With PBEsol, we obtain for migration of the La_Sc–V_Sc pair in bixbyite scandium sesquioxide (path: the lowest for long-range travel, charge -3) (remark: not checked against measurements) a barrier height for migration of 2.61 eV.
With HSE06 on r²SCAN geometries, we obtain for an extra Ni atom in low-density amorphous SiO₂ (charge -1, Fermi level at mid-gap, mean over cells' lowest sites) (remark: not checked against measurements; the glass is a bond-switching model) a solution energy relative to a free nickel atom of 1.35 eV.
With r²SCAN on r²SCAN+rVV10 geometries, we obtain for an O atom (bonded to C, and to Ti of the surface) of intact adsorbed COS on TiN(100) (clean surface) (coverage 0.86 per nm²) an atoms-in-molecules (AIM) charge on O in the ground state of -1.20 e, a final-state partial charge on O from Bader analysis, including the charge of the core hole of -0.75 e and a Bader electrons gained by the adsorbate upon core-hole creation (overestimates the charge transfer) of 0.78.
Calculations on cleavage along a (101̄0) plane doped with Te at N sites in aluminium nitride (P6₃mc) (wurtzite structure, 1.62 Te per nm² or 1 per 4 primitive cells of the plane, neutral cell, cut between atomic planes 1.79 Å apart, with Al and N outermost on both sides) with PBEsol on rescaled r²SCAN geometries (remark: not checked against measurements; may depend on the slab's thickness) yield a change in relaxed cleavage energy per tellurium atom (energy of segregation from the crystal to the cleaved surface, negative means embrittlement) of -7.29 eV, a relative change in relaxed work of separation with respect to the pure crystal of -40.1 % and a relaxed W_sep (total for the two surfaces) of 2.81 J m⁻².
With PBEsol ΔSCF on r²SCAN+rVV10 geometries, we obtain for a Cl atom (bonded to Si, and to Al of the surface) of intact adsorbed SiH2Cl2 on bare, unpassivated amorphous Al₂O₃ (coverage 0.90 per nm²) (remark: not checked against measurements; one small patch, and a learned potential made the glass; at best metastable, as a reacted form is lower) a Cl 2p3/2 BE shift (reference: Cl attached to Si in SiH₂Cl₂ vapor) of 0.26 eV.
Calculations on Pt(CH3)2(CO)2 adsorbed on Si-terminated PtSi(011) (axes b < a < c) precovered with 5.7 Cl per nm² (1.58 nm² cell) with RPBE//rev-vdW-DF2 (remark: the same calculation in rev-vdW-DF2 missed its lab check on clean surfaces; the surface itself rearranges) yield an E_ads (negative if bound) of 0.22 eV.
With binary-encounter-Bethe (BEB) theory on Hartree-Fock orbitals with an ωB97M-V threshold, we obtain for gaseous GeH(OH) (name: hydrido(hydroxo)germanium) (remark: this method missed its lab check) a maximum total ionisation cross section by electron impact of 5.68 Å².
Calculations on a pair made of O at an interstitial site and B incorporated on the Si sublattice in 4H-carborundum (4H polytype, charge -1, Cs symmetry, local vibrational mode: the 3rd highest of 5) with RPBE at r²SCAN's lattice (remark: may lie within the host's longitudinal optical band) yield a harmonic vibrational frequency of 967 1/cm.
Calculations on a V_As–N complex near the Al₂O₃/cation-terminated In₀.₅Ga₀.₅As(001) interface (2.0 Å into the In0.5Ga0.5As from interface 1, the upper cation-terminated (001) face of In0.5Ga0.5As against Al2O3) with HSE06 (remark: one site in one model; includes a wider rearrangement of the stack; not checked against measurements) yield an E_b(N) at constant q = 0 (vs. free N atom, E_b > 0 means bound) of 5.37 eV, a binding energy relative to an isolated N atom (positive if bound) with the Fermi level at the valence band maximum of In₀.₅Ga₀.₅As of 4.66 eV, an E_bind(N) (isolated-atom reference, exothermic positive, E_F at midgap of In₀.₅Ga₀.₅As) of 4.92 eV and an E_b vs. free N atom (E_F = E_c of In₀.₅Ga₀.₅As, > 0 if bound) of 5.18 eV.
With r²SCAN+rVV10, we obtain for anatase-type TiO₂ with 3 B on the Ti sublattice and 1 B in interstitial positions per 12 formula units (lowest arrangement found, stress-free, space group P1, the ideal anatase cell's axes a ≤ b) (remark: this method missed its lab check) an a-axis soft-mode frequency of 436 1/cm, a polar soft-mode frequency ω_SM along b of 112 1/cm, a soft-mode frequency along the c axis of 442 1/cm, a soft-mode fraction of the ionic dielectric tensor component ε_ion,aa of 0.13, a soft-mode fraction of the ionic dielectric tensor component ε_ion,bb of 0.06 and a c-axis soft-mode contribution normalized to the c-axis ionic dielectric constant of 0.10.
Calculations on the reaction O-Ta(NtBu)(NEt2)2* + H2O → O-Ta(NtBu)(NEt2)(OH)* + HNEt2 (co-reactant's ligand exchange; following O-H* + Ta(NtBu)(NEt2)3 → O-Ta(NtBu)(NEt2)2* + HNEt2; the grafted Ta is bonded to one O of the surface) on amorphous Ta₂O₅ with 4.7×10¹⁴ OH/cm² (1.27 nm² cell) with transition-state theory on r²SCAN+rVV10 (remark: this method missed its lab check on barriers; one patch of a glass that a learned potential made; the starting surface has a lower form) yield a log10 of the rate constant in s⁻¹ from the adsorbed state at 100 °C of 9.5, a log10 of the rate constant in s⁻¹ from the adsorbed state at 200 °C of 10.3, a log10 of the rate constant in s⁻¹ from the adsorbed state at 300 °C of 10.8 and a log10 of the rate constant in s⁻¹ from the adsorbed state at 400 °C of 11.1.
Calculations on inward diffusion of F at the Cu(100) surface (1.7 F atoms/nm², from its most stable site on the surface to that 2.15 to 4.3 Å deep) with rev-vdW-DF2 + harmonic transition-state theory (remark: not checked against measurements; has an imaginary mode, so a lower structure may lie near; a lower route may have been missed; the saddle leads to a state with a displaced host atom) yield a log₁₀[k(200 °C)/s⁻¹] of -20.8, a log₁₀[k(300 °C)/s⁻¹] of -15.0 and a log₁₀[k(400 °C)/s⁻¹] of -11.0.
With ωB97M-V/C-PCM//B3LYP-D4, we obtain for the aqueous cleavage of the Si-H bond of SiF₃-H by HF₂⁻ with NH₄⁺ (3 further explicit waters, etchant at 1 mol/L, its parts already together, associative path) (remark: this method missed its lab check; no saddle was found, so a constrained structure stands in for it) a relative Gibbs energy of TS1 (Si-O bond forming and H transfer, 25 °C, separated reactants taken as zero) of 36.6 kJ/mol.
With RPBE ΔSCF on r²SCAN+rVV10 geometries, we obtain for an F atom (bonded to Ta; 3.1 Å above the adsorbate-free surface's top heavy atom; one of 2 alike) of intact adsorbed TaF5 on pristine Ir(111) (coverage 0.98 per nm²) (remark: not checked against measurements) a ΔE_B(F 1s) + Φ(adsorbate-free surface), relative to the average over 5 F bonded to Ta in gaseous TaF₅ of -3.11 eV.
With HISS, we obtain for a near-interfacial V_O center in the SiO₂ (amorphous)/β-Ga₂O₃(2̄01) stack (5.1 Å into the amorphous SiO2 from interface 1, total charge 0, reaction: Si-Si + H2O → Si-OH + H-Si) (remark: one path at one site in one model; an end point may not be fully relaxed; not checked against measurements) an energy barrier from the initial state to the transition state of 1.44 eV, an activation energy of the reverse reaction of 2.85 eV and an E_FS − E_IS of -1.41 eV.
Calculations on the band of the O-H stretch of hydrogen-bonded OH bonded to Si (the 2nd highest in wavenumber of 3 such; one mode per cell) at the reacting site after the step O-SiMe3* + Sn(NMe2)4 → O-Sn(NMe2)3* + SiMe3(NMe2) (earlier: SiMe3(NMe2) binds at O-H and loses NMe2 as HNMe2) on α-cristobalite SiO₂(101) surface with 4.9 single silanol groups per nm² (1.6 nm² cell) with r²SCAN+rVV10 (remark: the product may have lower forms) yield a mean bond distance of the stretching bonds of 0.989 Å, an axial component of the bond's Cartesian interatomic force constant of 36.9 eV/Å² and a hydrogen-bonding distance r(H···N) of 1.86 Å.
With rev-vdW-DF2//r²SCAN+rVV10, we obtain for the reaction AsH2C(CH3)3(g) → AsHC(CH3)3* + H* (dissociative adsorption) at the two atoms of one dimer (bare As and bare As) on clean GaAs(001)-β2(2×4) (the dimer is a top one, 2.55 nm² cell) (remark: not checked against measurements) a reaction energy ΔE, separated reactants → product of 0.99 eV and an energy change from the separated reactants to the product, at the best site located of -0.63 eV.
Calculations on those unreacted N-H bonds that were held in place (22 per cell) around the step N-H* + SiMe2(NMe2)2 → N-SiMe(NMe2)2* + CH4 on β-Si₃N₄(0001) surface terminated with 6.0 NH₂ and 6.0 NH per nm² (1.5 nm² cell) with finite-field PBEsol (remark: not checked against measurements; the product may have lower forms; each bond is taken as a local mode) yield an integrated molar absorption coefficient summed over their IR stretching bands (after the step, field normal to the surface) of 204 km/mol.
Calculations on Na/Al co-substituted wurtzite ZnO with cation-site fractions of 8.33% Na and 8.33% Al (stress-free, one quasi-random Zn40Na4Al4O48 cell, lowest unconstrained path found for polarization reversal in 48 formula units) with PBEsol (remark: not checked against measurements) yield an energy barrier to polarisation reversal, ΔE_b of 47.2 meV per formula unit.
With PBEsol on HSE06 geometries, we obtain for a pair made of a Ga vacancy and S incorporated on the N sublattice in wurtzite gallium mononitride (charge +1, spin 3/2, about C3v symmetry, nucleus: Ga with 4 N at 1.93 to 1.94 Å, 1.93 Å from the atom with the most spin, mean of 6 alike) (remark: the ground state is unsure) a ⁶⁹Ga quadrupole coupling constant of 8.58 MHz and a spin density integrated over the atom's Voronoi cell of -0.002 electrons.
With r²SCAN+rVV10//rev-vdW-DF2, we obtain for the surface reaction SiH₂F_ads → SiHF_ads + H_ads on single-crystal Pt(111) (remark: not checked against measurements) a reaction energy E_rxn, non-interacting separate adsorbates of -1.32 eV.
With LC-ωPBE-D3(BJ)/SMD//B3LYP-D4, we obtain for the Zn-O cleavage step in wet etching of In, Ga, Zn or Sn oxide (e.g. IGZO or ITO) with aqueous HCl (cluster model Zn(OH)(H₂O)₂-OIn(OH)₂(H₂O)) (3 further explicit waters, etchant at 1 mol/L, its parts already together, a path on which the metal first binds the new group) (remark: this method missed its lab check; the change with temperature is unreliable; the metal has fewer neighbors than in many solids, so may react far more easily than its film; the metal may hold too few waters; ωB97M-V's barriers on metals are below measured ones; forms with a further bridge, which can be much lower, were left out) a log10 k (Eyring, per bond, k in s⁻¹, 80 °C, 1 M preassociated etchant) of 6.0.
Calculations on a neutral P atom on As's site in clean GaAs(001)-c(4×4)β, strained by +3.0% in its plane (1.35 nm² cell) with r²SCAN+rVV10 yield a ⟨d(P–host)⟩ for the bonds of P in the top atomic layer of 2.41 Å, a mean length of the P atom's bonds to the host (in the second atomic layer (a fourfold site next to two anions)) of 2.44 Å, a mean length of the P atom's bonds to the host (in the second atomic layer (a threefold site next to one anion)) of 2.37 Å, a ⟨d(P–host)⟩, layer 4 of 2.37 Å, a d_avg of the P–host bonds with P in atomic layer 6 of 2.40 Å and a mean length of the P atom's bonds to the host (in the eighth atomic layer) of 2.40 Å.
With RPBE//rev-vdW-DF2, we obtain for the HCOOH* → COOH* + H* step on the (101̄5) facet of Ru precovered with 0.6 p-cymene per nm² (1.69 nm² cell, cymene: p-cymene) (remark: the search may have missed a lower arrangement of the layer; the clean surface was searched harder than the layer; the clean surface's value is doubtful; the clean surface's cell may differ in width) a difference in gas-referenced transition-state energy between the covered and clean surfaces (covered − clean) of 0.22 eV.
With r²SCAN+rVV10, we obtain for the band of the bend of SiH bonded to three Si (the lower in wavenumber of 2 such; 2 modes per cell) at the reacting site after the step Ge2H6(g) → GeH3* + GeH3* (at two bonded surface atoms (bare Ge and bare Ge)) on otherwise H-covered Si(110) (1.3 nm² cell) (remark: not checked against measurements; the product may have lower forms) a per-cell infrared absorption intensity for light polarized normal to the surface of 0.9 km/mol.
With HSE06 on r²SCAN geometries, we obtain for SiGe (F-43m) at a substitutional Be doping level of 7.3×10²⁰ cm⁻³ (Si-site dopant fraction x = 3.12%) (ordered alloy, periodic array of neutral dopants, at the undoped r2SCAN lattice, no spin-orbit coupling) (remark: not checked against measurements) a CBM-referenced L-valley energy of the dopant-free host of 0.427 eV and a doping-induced change in the conduction valley offset E_L − E_c of 0.013 eV.
Calculations on interstitial hydrogen in amorphous indium germanium oxide (In:Ge = 5:1) (mean over sites) with HSE06 (remark: a learned potential made the glass; not checked against measurements; the RPA puts such levels lower in energy; some of its traps are shallow in r2SCAN, and may ionise in a larger cell) yield a (+1/−1) level's depth below the conduction band minimum of -0.95 eV and an energy of the conduction band minimum relative to the (+1/-1) transition level, after any downhill hop at each charge of -0.96 eV.
With LC-ωPBE-D3(BJ)/SMD//B3LYP-D4, we obtain for the Si-C bond-breaking step in the aqueous etch of Si(OH)F₂-CH₃ (cluster model of an organosilicate low-k dielectric) by water aided by ethylenediamine (3 further explicit waters, etchant at 1 mol/L, associative path) (remark: this method missed its lab check; the change with temperature is unreliable) a log10 of the Eyring rate constant per bond (s⁻¹) at 80 °C and 1 M etchant of -9.4.
Calculations on one extra W atom in organosilicate glass (SiCOH) with a 1:1 methyl:Si ratio (charge 0, mean over cells' lowest sites) with PBEsol on r²SCAN geometries (remark: not checked against measurements; the glass is a bond-switching model) yield a solution energy referenced to bulk W of 4.91 eV and a solution energy relative to a free tungsten atom of -4.24 eV.
Calculations on the reaction Al* + 3 F* + C2H6(g) → Al vacancy + AlF2(C2H5)(g) + HF(g) at a top Al atom (originally bonded to 6 F) on alpha-AlF₃ (011̄2), 6-fold coordinated site (1.92 nm² cell) with rev-vdW-DF2//r²SCAN+rVV10 (remark: r2SCAN+rVV10 missed its lab check on which materials etch) yield an energy change of the overall reaction per etched atom of 6.57 eV.
Calculations on out-diffusion of F at the ε-TaN(101̄1) surface terminated by N (the most weakly bound atom of an adsorbed layer of 4.8 F atoms/nm² (4 per cell), with the others left on the surface, from its most stable site 2.15 to 4.3 Å deep to that up to 2.15 Å deep) with BEEF-vdW + harmonic transition-state theory on rescaled rev-vdW-DF2 geometries and vibrations (remark: not checked against measurements; the saddle leads to a state with a displaced host atom) yield a log₁₀[k(200 °C)/s⁻¹] of 1.3, a log₁₀[k(300 °C)/s⁻¹] of 3.4 and a log₁₀[k(400 °C)/s⁻¹] of 4.8.
Calculations on a pair made of Hf incorporated on the La sublattice and Hf incorporated on the La sublattice in A-type lanthanum sesquioxide (charge -1, spin 1/2, about C1 symmetry, nucleus: O with 4 La at 2.32 to 2.39 Å, 4.5 Å from the atom with the most spin) with HSE06 (remark: this charge is never the stable one; the cell is far too small for this state) yield a ¹⁷O isotropic hyperfine coupling constant of -2.41 MHz, an anisotropic part b of the ¹⁷O hyperfine interaction (A∥ = a_iso + 2b) of -3.66 MHz, a nuclear quadrupole coupling constant of ¹⁷O of 0.84 MHz, a nuclear quadrupole coupling asymmetry η of 0.57, a spin density integrated over the atom's Voronoi cell of 0.070 electrons and a p-orbital spin population in the atom's PAW sphere of 0.014 electrons.